r²SCAN+SOC gives Ga$_3$BNSb$_3$ (Cm, no. 8) a ΔE$_f$ of 0.1 eV atom⁻¹.